Computed values

DFT (r2SCAN) gives AgInSe2 (P42/m) (+1% uniaxial strain along [100], other dimensions held) an average electron effective mass of 0.41 m0.
DFT (r2SCAN) predicts that Cs$_{2}$CaZn$_{2}$S$_{4}$ (C2/m) (uniaxial strain ε = +1% along [010]) has an average electron effective mass of 0.32 m0.
DFT (r2SCAN) predicts that TiO$_{2}$ (P6$_{3}$/mmc) has an average electron effective mass of 1.03 m0. Measurements on TiO2 (anatase, I41/amd) find an electron mass of 1 m_e (approximate).
N12 predicts that Rb$_{3}$CoH$_{6}$ (Fm$\bar{3}$m) has an average electron effective mass of 0.69 m0.
DFT (PBEsol) predicts that CaTl$_{2}$Se$_{2}$O$_{8}$ (R$\bar{3}$m) (remark: doubtful: two programs disagree under PBEsol) has an average electron effective mass of 0.64 m0.
DFT (PBEsol) gives Na$_{2}$SiMoN$_{4}$ (I$\bar{4}$) (lattice parameters set to Na$_{2}$GeMoN$_{4}$ values) an average electron effective mass of 1.59 m0.
TASK predicts that beta-acetonitrile (C2H3N) (Cmc21) (at 6 GPa) has an average electron effective mass of 0.93 m0.
DFT (r2SCAN) gives C$_{7}$H$_{6}$ClNO$_{2}$ (P$\bar{1}$) (under 4.5 GPa) an average electron effective mass of 4.03 m0.
TASK gives AsS (C2/c) (under 3 GPa) (remark: doubtful) an average electron effective mass of 0.68 m0.
rSCAN gives ordered GaP$_{0.6}$As$_{0.4}$ (C2) (remark: doubtful) an average electron effective mass of 0.19 m0.
hybrid DFT (HSE06) gives CsLaIn$_{2}$Cl$_{6}$ (R3) an average electron effective mass of 1.16 m0.
r2SCAN+rVV10 predicts that Mg$_{2}$Pb$_{4}$I$_{11}$Br (Pm) has an average electron effective mass of 0.32 m0.